Computed values

r²SCAN + SOC + Boltzmann transport with a constant relaxation time run on La₂Al₃Ge₄ (Cmce, orthorhombic), r2SCAN structure, axes a < c < b (remark: the same calculation in r2SCAN missed its lab check on Hall coefficients for a constant mean free path; the mean Hall coefficient's sign depends on the scattering that is assumed; so anisotropic that a polycrystal's value can lie far from the mean) finished: ordinary weak-field Hall coefficient at 295 K (negative if electron-like) (field along a) = -0.367 ×10⁻¹⁰ m³/C, ordinary weak-field Hall coefficient at 295 K (negative if electron-like) (field along b) = 5.18 ×10⁻¹⁰ m³/C, ordinary weak-field Hall coefficient at 295 K (negative if electron-like) (field along c) = -2.52 ×10⁻¹⁰ m³/C, ordinary weak-field Hall coefficient at 295 K (negative if electron-like) (averaged over directions) = 0.767 ×10⁻¹⁰ m³/C
ωB97M-V//ωB97X-D3(BJ) run on gas-phase dissociation W(NtBu) → W + NtBu (remark: not checked against measurements; a ground state's spin is unsure) finished: bond dissociation energy at 0 K = 5.36 eV
RPBE run on B2 ruthenium aluminide, Cu at the Ru position (remark: not checked against measurements) finished: relaxation volume = -0.3 Å³, slope of the formation energy with tensile biaxial strain in the (001) plane = 4 meV/%, slope of the formation energy with tensile strain under uniaxial stress along [100] = 1 meV/%
CCSD(T)//ωB97X-D3(BJ) run on gas-phase dissociation Ge(OMe)3 → Ge(OMe)2 + OCH3 (remark: not checked against measurements) finished: bond dissociation energy at 0 K = 1.55 eV
DFT (r2SCAN) run on amorphous phase of In-Ga-Zn-O with 5:1:6 cation stoichiometry, O atom (bonded to 3 In and 1 Zn; 3.21 Å from the defect) at an O vacancy holding one H (charge +1; as H on metal; the missing O was bonded to 1 In, 1 Ga and 2 Zn; nearest metals Zn at 1.9 Å, In at 2.0 Å, Ga at 2.9 Å, Zn at 3.5 Å and Zn at 3.6 Å) (remark: such values missed their lab check; a learned potential made the glass; includes a lasting rearrangement of the glass; the sign means little, as η is near 1) finished: quadrupole coupling C_Q of ¹⁷O = 2.31 MHz, field-gradient asymmetry η = 0.99
ωB97M-V//ωB97X-D3(BJ) run on gas-phase ion-pair dissociation e⁻ + CH₂SH → H₂CS⁺ + H⁻ + e⁻, parent molecule: sulfanylmethyl radical (remark: not checked against measurements) finished: thermochemical threshold energy at 0 K = 10.37 eV
BEEF-vdW on rescaled rev-vdW-DF2 geometries run on substitutional C on one Si site 0.4 Å below the Si-terminated ZrSi₂(021) surface, axes c < a < b, C relaxes off the site (remark: the same calculation in rev-vdW-DF2 missed its lab check on pure metals; metastable, as the impurity lies lower away from the site) finished: substitution energy (C taken from gaseous CH4 minus 2 H2, Si returned to solid Si) = 3.24 eV, segregation energy (from the like site 5.3 Å deep, negative if this site is favored) = -1.13 eV
r²SCAN+rVV10 run on isolated slab with 8 metal-atom layers built from bulk ferroelectric Pca21 Hf₀.₅Zr₀.₅O₂ in the (011) orientation, polar axis c, Hf and Zr in alternate planes, at -3% biaxial strain, bare, faces named by its polarization as cut (remark: not checked against measurements; the film left that phase as it relaxed, and what it became depends on the search) finished: effective coordination number in cation layer 7 (counted from the polarization's positive face) = 6.7, effective coordination number in cation layer 8 (counted from the polarization's positive face) = 5.8
r²SCAN on HSE06 geometries run on α-quartz silicon dioxide (P3₂21, trigonal), Ag at the Si position, charge -2, spin 1/2, about C2 symmetry, nucleus: Ag with 4 O at 1.98 to 2.19 Å, part of the defect and with the most spin finished: net spin on the atom (in its Voronoi cell) = 0.535 electrons
harmonic transition-state theory on rev-vdW-DF2 run on reaction Ru(Me-amd)2* + H* → Ru(Me-amd)* + HMe-amd* on Ru(0001), HMe-amd: N,N'-dimethylacetamidine, Me-amd: N,N'-dimethylacetamidinate (remark: this method missed its lab check on barriers; the path may rise further; a much lower path may exist; only an estimate, as no saddle converged) finished: log10 of the forward rate constant in s⁻¹ (200 °C, per site at unit coverages) = -1.4, log10 of the forward rate constant in s⁻¹ (300 °C, per site at unit coverages) = 1.4, log10 of the forward rate constant in s⁻¹ (400 °C, per site at unit coverages) = 3.4, log10 of the backward rate constant in s⁻¹ (300 °C, per site at unit coverages) = 5.9
CCSD(T)//ωB97X-D3(BJ) run on the gas-phase dissociative electron attachment e⁻ + WCpH2 → WCpH⁻ + H (remark: not checked against measurements; a ground state's spin is unsure) finished: thermochemical threshold energy at 0 K = 1.98 eV
LAK on r²SCAN geometries run on R3m InGaZnO₄ with 25% of the In atoms replaced by Sb (3.1×10²¹ cm⁻³), crystal with Ga and Zn in separate layers, periodic array of neutral dopants, at the undoped r2SCAN lattice, no spin-orbit coupling (remark: not checked against measurements; the conduction band edge is ill-defined) finished: shift on doping of the lowest level into which the conduction band edge splits = -1.211 eV, spectral weight of the lowest level into which the conduction band edge splits = 57 %, shift on doping of the second-lowest level into which the conduction band edge splits = 1.069 eV, spectral weight of the second-lowest level into which the conduction band edge splits = 40 %
scalar-relativistic r²SCAN run on Be–Y pair (neutral atoms, isolated), lowest electronic state found, spin-unrestricted finished: expectation value of S² (0.8 Å apart) = 0.76, expectation value of S² (0.9 Å apart) = 0.76, expectation value of S² (1 Å apart) = 0.77, expectation value of S² (1.1 Å apart) = 0.77, expectation value of S² (1.2 Å apart) = 0.78, expectation value of S² (1.3 Å apart) = 0.80
transition-state theory on r²SCAN+rVV10 run on amorphous HfO₂ surface with an OH density of 6.7 nm⁻², reaction Ti(NMe2)4 → Ti(NMe2)3* + NMe2* (Ti(NMe2)4 = tetrakis(dimethylamido)titanium), 1.19 nm² cell, gas at 10 Pa (remark: this method missed its lab check on sticking probabilities; a lower path may exist; includes a rearrangement of the surface; one patch of a glass that a learned potential made; the product can fall back, so it assumes a further step that takes 1 s; with estimated vibrations) finished: log10 of the net rate per site in s⁻¹, ignoring competing reactions (150 °C) = -11.1, log10 of the net rate per site in s⁻¹, ignoring competing reactions (250 °C) = -11.7, log10 of the net rate per site in s⁻¹, ignoring competing reactions (350 °C) = -12.9, log10 of the net rate per site in s⁻¹, ignoring competing reactions (450 °C) = -13.7
r²SCAN+rVV10 run on hydroxylated bixbyite In2O3(111), with 3.4 bridging OH per nm², reaction O-H* + Hf(NMe2)4 → O-Hf(NMe2)3* + HNMe2 (first ligand exchange), 1.78 nm² cell (remark: this method missed its lab check on barriers; a barrierless path may exist; a lower path may exist) finished: activation barrier (from the adsorbed state) = 0.16 eV, transition-state energy (relative to the separated reactants) = -2.07 eV, reverse barrier (from the adsorbed products) = 0.14 eV, overall barrier (largest rise from any state to a later one, desorption included) = 0.34 eV
r²SCAN + SOC + Boltzmann transport run on delta-tungsten carbide (remark: the same calculation in r2SCAN missed its lab check) finished: electron mean free path at 295 K, as ρλ over the phonon-limited resistivity (along a) = 19.3 nm, electron mean free path at 295 K, as ρλ over the phonon-limited resistivity (along c) = 24.1 nm, current-weighted electron mean free path at 295 K (along a) = 22.6 nm, current-weighted electron mean free path at 295 K (along c) = 27.6 nm
optB88-vdW//r²SCAN+rVV10 run on bare Mo(110), reaction Mo(cht)(CO)3 → Mo(cht)(CO)2* + CO* (Mo(cht)(CO)3 = tricarbonyl(cycloheptatriene)molybdenum) at a full inhibitor layer of (dimethylamino)trimethylsilane (bound by SiMe3(NMe2) → SiC5H14N* + ½ H2; 2.0 per nm²), less one molecule per cell,, 1.54 nm² cell (remark: not checked against measurements) finished: reaction energy (from the separated reactants to the adsorbed products) = -5.18 eV
DFT (r2SCAN) run on zinc-blende SiGe (F-43m, cubic), O at an interstitial site, an ordered alloy, charge 0, Cs symmetry, local vibrational mode: the 2nd highest of 2 finished: share of the mode's kinetic energy (on a Si 1.61 Å from the defect's O) = 0.47, share of the mode's kinetic energy (on the defect's O) = 0.30, share of the mode's kinetic energy (on a Ge 1.79 Å from the defect's O) = 0.20, angle of the motion from a ⟨110⟩ direction (for the defect's O) = 17 degrees
ωB97M-V/C-PCM//B3LYP-D4 run on wet-etch step in which aqueous HF breaks the Si-O bond of SiH₂(OH)-OSiH₃ (a cluster representing HSQ), 3 further explicit waters, etchant at 1 mol/L, associative path (remark: this method missed its lab check) finished: Gibbs energy of the reactant complex relative to the separated reactants (25 °C) = 22.3 kJ/mol, Gibbs energy of the first transition state relative to the separated reactants (Si-F forms and 2 H transfers, 25 °C) = 58.9 kJ/mol, Gibbs energy of the first intermediate relative to the separated reactants (adduct, 25 °C) = 50.7 kJ/mol, Gibbs energy of the second intermediate relative to the separated reactants (adduct, 25 °C) = 30.1 kJ/mol, Gibbs energy of the product complex relative to the separated reactants (25 °C) = 18.2 kJ/mol
optB88-vdW//rev-vdW-DF2 run on reaction Ru(acac)2(CO)2(g) + 6 Al(C2H5)3(g) → RuAl6(s) + 2 CH3CCC(CH3)O(g) + 11 C2H4(g) + 7 C2H6(g) + 2 CO(g) + H2(g) + 2 H2O(g), acac: acetylacetonate (remark: this method missed its lab check, putting depositions too far uphill) finished: electronic reaction energy = 9.09 eV, reaction free energy with each gas at 1 bar (200 °C) = -3.71 eV, reaction free energy with each gas at 1 bar (300 °C) = -6.15 eV, reaction free energy with each gas at 1 bar (400 °C) = -8.54 eV
B3LYP-D4/C-PCM run on first transition state in the aqueous cleavage of the Si-C bond of SiF3-CH(SiH3)2 (a cluster model of SiC or SiCO) by water, 3 further explicit waters, in pure water, associative path; at this point: 2 Si-O bonds form finished: Si-C distance (bond to the leaving group) = 1.876 Å, magnitude of the imaginary frequency = 92 cm-1
RPBE + Boltzmann transport run on Ni₂In₃ (P-3m1, trigonal) (remark: the same calculation in r2SCAN missed its lab check) finished: electron mean free path at 295 K, as ρλ over the phonon-limited resistivity (along a) = 16.0 nm, electron mean free path at 295 K, as ρλ over the phonon-limited resistivity (along c) = 16.3 nm, current-weighted electron mean free path at 295 K (along a) = 17.1 nm, current-weighted electron mean free path at 295 K (along c) = 17.4 nm
CCSD(T)//PBE0-D3(BJ) run on gas-phase reaction InBr3 + H2S → InBr2(SH) + HBr (remark: not checked against measurements) finished: reaction enthalpy at 298 K = 36.1 kJ/mol
HSE06 on r²SCAN+rVV10 geometries run on free-standing (001) slab of tetragonal (P42/nmc) ZrO₂ with 6 cation layers, indexed on a 3.6 × 3.6 × 5.2 Å cell, with 2 × (O added as a peroxide) on each face per 26 Å² cell (remark: this method missed its lab check; the k-mesh can miss a band edge) finished: ionisation energy (from the bulk band edge, mean of both faces) = 9.13 eV
B2GP-PLYP-D3(BJ)//ωB97X-D3(BJ) run on e + BFBr → Br + BF+ + 2e (dissociative ionization, gas phase) (remark: not checked against measurements) finished: thermochemical threshold energy at 0 K = 13.00 eV
DFT (r2SCAN) run on amorphous InGaZnO4 of low density (5.53 g/cm³), In atom (bonded to 5 O at 2.03 to 2.17 Å), defect-free, quenched sample 4 (remark: such values missed their lab check, which had only other elements; a learned potential made the glass; the sign means little, as η is near 1) finished: quadrupole coupling C_Q of ¹¹⁵In = 208 MHz, field-gradient asymmetry η = 0.99
DFT (r2SCAN) run on V_O near the a-Al₂O₃/a-SiO₂ interface, 0.5 Å into the amorphous Al2O3 from interface 2, at a site bonded to 3 Al (remark: one site in one model; a metastable level in HSE06; includes a wider rearrangement of the stack; not converged with the cell's size; the same calculation in HSE06 missed its lab check) finished: transition level above valence band of amorphous Al2O3 (+1/0) = 2.12 eV
r²SCAN with HSE06 band edges + a polaron self-interaction correction run on Al₇BN₈ (Cm, monoclinic), La at the B position, an ordered alloy (remark: the carriers may be the host's own) finished: zero phonon line (electron capture at charge +1) = 4.59 eV, relaxation energy (electron capture at charge +1) = 0.66 eV, mean phonon energy (electron capture at charge +1) = 83 meV, lower bound on the Huang Rhys factor (electron capture at charge +1) = 7.9, classical barrier to nonradiative capture (electron capture at charge +1) = 5.87 eV, emission width at 300 K (electron capture at charge +1) = 0.57 eV
DFT (r2SCAN) run on diamond cubic Si (Fd-3m), interstitial Hf, net spin 2 μB at charge +2 and 3 μB at charge +1 (remark: the spin is unsure; this method missed its lab check) finished: transition level above valence band (+2/+1) = 0.09 eV, transition level below conduction band (+2/+1) = 0.69 eV; vs observed: Si (Fd-3m): defect level above the valence band = 0.32 eV (for Hf, double donor, interstitial, activation energy)
transition-state theory on ωB97M(2)//PBE0-D3(BJ) run on gas-phase reaction TiCp2Cl2 + H2 → TiCp2HCl + HCl (remark: not checked against measurements) finished: log10 of the rate per molecule in s⁻¹ under 100 Pa of the co-reactant (200 °C) = -11.6, log10 of the rate per molecule in s⁻¹ under 100 Pa of the co-reactant (300 °C) = -8.9, log10 of the rate per molecule in s⁻¹ under 100 Pa of the co-reactant (400 °C) = -7.1
DLPNO-CCSD(T)/CBS//B3LYP-D4 plus ωB97M-V/SMD solvation run on the aqueous cleavage of the Si-C bond of Si(OH)3-CH=CH2 (a cluster model of a low-k film, as made or after a plasma) by acid hydrolysis with H3O⁺, 3 further explicit waters, etchant at 1 mol/L, direct path with no adduct (remark: this method missed its lab check; probably too high, as the hydronium must stay beside the bond) finished: Gibbs energy of the reactant complex relative to the separated reactants (25 °C) = 30.5 kJ/mol, Gibbs energy of the first transition state relative to the separated reactants (H transfer, 25 °C) = 148.7 kJ/mol, Gibbs energy of the intermediate relative to the separated reactants (with the bond whole, 25 °C) = 98.2 kJ/mol, Gibbs energy of the second transition state relative to the separated reactants (Si-O forms and Si-C breaks, 25 °C) = 104.7 kJ/mol, Gibbs energy of the product complex relative to the separated reactants (25 °C) = -53.7 kJ/mol
rev-vdW-DF2 run on atomic C adlayer on Rh(211), 1.07 nm² cell (remark: the surface itself rearranges; at best metastable in rev-vdW-DF2) finished: mean formation energy per adsorbate (15.9 per nm², against CH4(g) and H2(g)) = 2.04 eV